r2SCAN meta-GGA run on skutterudite LaRu4As12 finished: La 5d contribution to N(EF) in states per eV per La atom = 0.12, La 4f contribution to N(EF) in states per eV per La atom = 0.21, Ru 4d contribution to N(EF) in states per eV per Ru atom = 0.41, As 4s contribution to N(EF) in states per eV per As atom = 0.011, As 4p contribution to N(EF) in states per eV per As atom = 0.36
r2SCAN meta-GGA run on Au7Sn in C2/m finished: Au 5d contribution to N(EF) in states per eV per Au atom = 0.089, Sn 5s contribution to N(EF) in states per eV per Sn atom = 0.12, Sn 5p contribution to N(EF) in states per eV per Sn atom = 0.46